perovskite-type CaTiO₃ co-doped on the Ca sublattice with 1 La and 1 Li per 8 formula units, lowest-energy configuration found, zero stress, space group Pm, pseudocubic axes with a ≤ b ≤ c by DFT (PBEsol) (remark: the same calculation in PBEsol on the r2SCAN+rVV10 structure missed its lab check) => optical permittivity along a 6.18, optical permittivity along b 6.15, optical permittivity along c 5.91
aqueous oxidation of the Si-Si bond of SiF3-SiH2BH3⁻ (a cluster model of boron-doped silicon) by peracetic acid, 3 additional explicit water molecules, 1 M etchant, stepwise oxidation by ωB97M-V/SMD//B3LYP-D4 (remark: this method missed its lab check) => gas-phase electronic part of the Gibbs energy barrier at 25 °C 31.4 kJ/mol, continuum solvation part of the Gibbs energy barrier at 25 °C -19.8 kJ/mol, zero-point part of the Gibbs energy barrier at 25 °C 3.1 kJ/mol, thermal enthalpy part of the Gibbs energy barrier at 25 °C -2.4 kJ/mol, entropic (-TΔS) part of the Gibbs energy barrier at 25 °C 59.2 kJ/mol
1T-HfS₂, iridium-on-hafnium substitution (Ir_Hf) by DD-RSH-CAM => zero phonon line (electron capture at charge 0) 1.81 eV, relaxation energy (electron capture at charge 0) 0.32 eV, mean phonon energy (electron capture at charge 0) 32 meV, lower bound on the Huang Rhys factor (electron capture at charge 0) 10.0, classical barrier to nonradiative capture (electron capture at charge 0) 1.71 eV, emission peak if radiative (electron capture at charge 0) 1.48 eV
W substituting for one Nb atom at a depth of 4.1 Å in Si-terminated NbSi₂(101̄2) by rev-vdW-DF2 => distance from W to the nearest Nb 3.20 Å
β-Si3N4(0001) with 6.0 NH2 and 6.0 NH per nm², etch step (*N)2(*NH)SiH + HF(g) + H2O(g) → (*N)2(*NH)SiF + H2(g) + H2O(g) (HF replacing H, with H2O as the proton's relay), 1.50 nm² cell by r2SCAN+rVV10 => zero-point correction to the activation barrier (from the adsorbed state) -0.06 eV, zero-point correction to the co-adsorption energy of both molecules before reaction 0.14 eV
hafnon (HfSiO₄), pair made of a hydrogen interstitial and an aluminum-on-silicon substitution (Hᵢ–Al_Si), charge +1, spin 1/2, about C1 symmetry, nucleus: O with 1 Si at 1.63 Å and 2 Hf at 2.11 to 2.31 Å, 2.83 Å from the atom with the most spin by HSE06 hybrid DFT => isotropic ¹⁷O hyperfine coupling a -3.87 MHz, axial ¹⁷O hyperfine coupling b (A∥ = a + 2b) -4.35 MHz, net spin on the atom (in its Voronoi cell) 0.022 electrons, net s spin on the atom (in its PAW sphere) 0.001 electrons, net p spin on the atom (in its PAW sphere) 0.021 electrons
bixbyite Y₂O₃, pair made of an oxygen vacancy and a zirconium-on-yttrium substitution (V_O–Zr_Y), charge 0, spin 1/2, on the Y site with 6 O at a mean 2.28 Å, about C1 symmetry, nucleus: Zr with 5 O at 2.08 to 2.32 Å, part of the defect and with the most spin by PBEsol on HSE06 geometries (remark: the isotropic part lacks core polarization) => axial ⁹¹Zr hyperfine coupling b (A∥ = a + 2b) -6.68 MHz
gas-phase dissociation YCl2(NiPr2)⁻ (rearranged) → YCl2 + NiPr2⁻ by ωB97M-V//ωB97X-D3(BJ) (remark: not checked against measurements) => dissociation energy at 0 K 4.02 eV
amorphous Ga-Zn oxide (Ga:Zn = 1:1), Ga atom (bonded to 4 O; 3.57 Å from the defect) at an O vacancy holding one H (charge -1; as H on metal; the missing O was bonded to 2 Ga and 1 Zn; nearest metals Ga at 1.4 Å, Ga at 2.0 Å, Zn at 2.0 Å, Ga at 3.3 Å and Ga at 3.5 Å) by r2SCAN meta-GGA (remark: such values missed their lab check; a learned potential made the glass; metals trap two of the electrons; includes a lasting rearrangement of the glass) => quadrupole coupling C_Q of ⁷¹Ga -9.3 MHz, field-gradient asymmetry η 0.74
carbon occupying interstitial sites at the (101) twin boundary of MnP-structured NiSi, areal solute density 0.99 atoms/nm² by r2SCAN + Landauer transport (remark: this method missed its lab check on pure metals' clean boundaries; a lower structure may exist; may not be converged) => specific resistance added to the clean boundary's 0.37 fΩ m², specific resistance 2.04 fΩ m², mean electron reflection probability 56.0 %, Landauer conductance per area 0.2744 ×10¹⁵ S/m²
the reaction Rh(C2H4)2(Cp)* → Rh(C2H4)(Cp)* + C2H4* on Rh(111) precovered with 7.6 CO per nm², 1.57 nm² cell by harmonic transition-state theory on optB88-vdW//rev-vdW-DF2 (remark: the same calculation in rev-vdW-DF2 missed its lab check on clean surfaces' barriers; may be too fast, as any rise to the separated fragments isn't counted) => log10 of the forward rate constant in s⁻¹ (200 °C) -10.2, log10 of the forward rate constant in s⁻¹ (300 °C) -6.1, log10 of the forward rate constant in s⁻¹ (400 °C) -3.3
hydroxylated (1̄11) surface of monoclinic ZrO₂ with 4.5 bridging OH groups per nm², surface Zr atom (bonded to 6 O, and to N of the adsorbate; 1.5 Å below the adsorbate-free surface's top heavy atom) beside the adsorbed product of the step O-Zr(NMe2)3* → O-Zr(NMe2)(NMeCH2)* + HNMe2 (earlier: Zr(NMe2)4 binds at O-H and loses NMe2 as HNMe2), adsorbed at a surface density of 0.75 × 10¹⁴ per cm² by PBEsol ΔSCF on r2SCAN+rVV10 geometries (remark: its lab check passed, but had no case like this; the product may have lower forms; less sure for a transition metal in a compound) => core-level Zr 3d5/2 binding-energy shift (relative to the substrate's own line) -0.07 eV
β-Ga₂O₃ (space group C2/m), pair made of a calcium-on-gallium substitution and a carbon-on-oxygen substitution (Ca_Ga–C_O), charge 0, spin 1/2, on the O site with 3 Ga at a mean 1.91 Å and the Ga site with 6 O at a mean 2.00 Å, about C1 symmetry, nucleus: Ca with 5 O at 2.16 to 2.34 Å and 1 C at 2.58 Å, part of the defect, 2.58 Å from the atom with the most spin by PBEsol on HSE06 geometries (remark: the isotropic part lacks core polarization) => isotropic ⁴³Ca hyperfine coupling a -18.2 MHz, axial ⁴³Ca hyperfine coupling b (A∥ = a + 2b) -2.62 MHz
ordered ZnSe₀.₂₅S₀.₇₅ (space group P4̄3m), cobalt-on-zinc substitution (Co_Zn), alloy with an ordered atomic arrangement by HSE06 hybrid DFT (remark: this method missed its lab check on levels) => emission width at 300 K (hole capture at charge -1) 0.30 eV
Zn on Al's site near the interface of amorphous Al2O3 on amorphous InGaZn4O7, 0.9 Å into the amorphous Al2O3 from interface 2, at a site bonded to 5 O by HSE06 hybrid DFT (remark: one site in one model; the glass itself may hold the carrier; not converged with the cell's size; this method missed its lab check) => transition level above valence band of amorphous InGaZn4O7 (0/-1) 0.98 eV, transition level below conduction band of amorphous InGaZn4O7 (0/-1) 1.49 eV, transition level above valence band of amorphous Al2O3 (0/-1) 1.03 eV, transition level below conduction band of amorphous Al2O3 (0/-1) 4.41 eV
wet-etch step in which HF₂⁻(aq) cleaves the Zn-O bond of Zn(OH)(H₂O)₂-OGa(OH)₂(H₂O) (a cluster standing in for IGZO, ITO or another oxide of In, Ga, Zn or Sn), extra explicit waters: 3, etchant: 1 M, path: new group binds to the metal first by ωB97M-V/C-PCM//B3LYP-D4 (remark: this method missed its lab check; includes the metal's uptake of water; the metal may hold too few waters; forms with a further bridge, which can be much lower, were left out) => Gibbs energy of the reactant complex relative to the separated reactants (25 °C) -36.2 kJ/mol, Gibbs energy of the first transition state relative to the separated reactants (Zn-F forms, 25 °C) -12.8 kJ/mol, Gibbs energy of the first intermediate relative to the separated reactants (with the bond whole and a new group other than water on the metal, 25 °C) -34.3 kJ/mol, Gibbs energy of the second transition state relative to the separated reactants (Zn-F forms, 25 °C) -20.3 kJ/mol, Gibbs energy of the second intermediate relative to the separated reactants (with the bond whole and a new group other than water on the metal, 25 °C) -42.4 kJ/mol
cubic CeO₂, gold interstitial (Auᵢ), each chemical potential set to the energy per atom of the pure element by HSE06 hybrid DFT (remark: a lower state may be missing; not checked against measurements) => formation energy with Fermi level in mid gap 4.29 eV, most stable charge with Fermi level in mid gap 3 e, formation energy with Fermi level at valence band top (charge +3) -1.15 eV, formation energy with Fermi level at valence band top (charge +1) 2.63 eV, formation energy with Fermi level at valence band top (charge 0) 5.60 eV
decomposition of chemisorbed or physisorbed CH₃CHCCHCCHCH to surface-bound CH₃CCCHCCHCH and H on Co/Si-terminated CoSi₂(110) by harmonic transition-state theory on rev-vdW-DF2 (remark: this method missed its lab check on barriers) => log10 of the forward rate constant in s⁻¹ (200 °C) 1.2, log10 of the forward rate constant in s⁻¹ (300 °C) 3.3, log10 of the forward rate constant in s⁻¹ (400 °C) 4.7, log10 of the backward rate constant in s⁻¹ (300 °C, per site at unit coverages) 8.7
short-circuited thin-film capacitor of (001)-oriented P4mm PbTiO₃ contacted by the RuO₂ planes of two SrRuO₃(001) electrodes, 17 cation layers, PbO-terminated, cubic perovskite SrRuO₃ electrodes clamped to the film's in-plane lattice, abrupt interfaces, single-domain state, La-terminated top interface (all outermost film cations replaced), downward polarization away from the top interface by PBEsol on r2SCAN+rVV10 geometries (remark: not checked against measurements; sensitive to spin; carriers spilled into the film in r2SCAN+rVV10, so barriers and fields reflect a pinned band edge, not the interface) => out-of-plane electric field in the film (negative if it opposes the polarization) -2.0 MV/cm
clean GaAs(001)-(2×4)β2, reaction AsH2C(CH3)3(g) → AsHC(CH3)3* + H* (dissociative adsorption) at the two atoms of one dimer (bare As and bare As), outermost-layer dimer, 2.55 nm² slab cell by r2SCAN+rVV10 (remark: this method missed its lab check on barriers; a higher saddle may lie on the way) => transition-state energy (relative to the separated reactants) 1.62 eV, reverse barrier 0.45 eV
Mo(110) with no preadsorbed species, band of the symmetric Mo-O stretch of O bonded to three Mo (one mode per cell) at the reacting site after the step OH* → O* + H* (earlier: OH is adsorbed alone), supercell cross-section 1.1 nm² by r2SCAN+rVV10 (remark: such values missed their lab check in r2SCAN+rVV10; the product may have lower forms) => harmonic wavenumber 541 cm-1, harmonic wavenumber with D in place of H 541 cm-1
Al₃Pd₂ (space group P3̄m1), D5_13, shear on the (101̄1) plane in the [1̄21̄0] direction, remaining stresses relaxed to zero by DFT (PBEsol) (remark: the indices depend on the axes' setting, which may be turned 180° about c from the usual one) => true shear stress (at 1.4% shear strain) 1.05 GPa, true shear stress (at 3.5% shear strain) 2.59 GPa, true shear stress (at 7% shear strain) 4.95 GPa, true shear stress (at 10.5% shear strain) 7.19 GPa, true shear stress (at 14% shear strain) 9.16 GPa, true shear stress (at 17.5% shear strain) 10.8 GPa
ZnEt2 adsorbed on GaN(0001), with H on three in four of the top Ga atoms, not dissociated, surface concentration 0.95E14 cm-2 by ωB97M-V//r2SCAN+rVV10 (remark: not checked against measurements; partly dissociated, with a bond stretched by over 18%; the slab has an unscreened polarization field; at best metastable, as a reacted form is lower in r2SCAN+rVV10; a bond of the surface opens) => adsorption energy (negative if bound) -1.63 eV
hexagonal La2O3 (space group P-3m1), Ge on La's site next to interstitial O, in its lowest form at each charge by HSE06 hybrid DFT (remark: the supercell may bias an open shell's anisotropy; not checked against measurements) => change in formation energy at a hydrostatic volume change of -1.5% (charge +2, Fermi level at the valence band top) 122 meV, change in formation energy at a hydrostatic volume change of +1.5% (charge +2, Fermi level at the valence band top) -146 meV, change in formation energy at -2% biaxial strain in the (001) plane (charge +2, Fermi level at the valence band top) -283 meV, change in formation energy at +2% biaxial strain in the (001) plane (charge +2, Fermi level at the valence band top) 270 meV, change in formation energy at -1% strain under uniaxial stress along [100] in the most favourable orientation (charge +2, Fermi level at the valence band top) -4 meV, change in formation energy at +1% strain under uniaxial stress along [100] in the most favourable orientation (charge +2, Fermi level at the valence band top) -18 meV